DFT results

formula; symmetry; method; remark; formation energy from the elements [eV atom⁻¹]
PtNiSi2; Pmn2_1; DFT-r2SCAN; doubtful: it includes the strain energy of another functional's geometry; -0.57